First-principles data

According to harmonic transition-state theory on RPBE//rev-vdW-DF2, the reaction cyclo[CH2CH2CH2CH2CH2CH2]* → cyclo[CH2CH2CH2CH2CH2CH]* + H* on Al-terminated γ-TiAl(110) (remark: a lower minimum than the products' lies just after the saddle) has a log10(k$_{rev}$/s⁻¹) at 300 °C, per site at unit coverages of 1.9.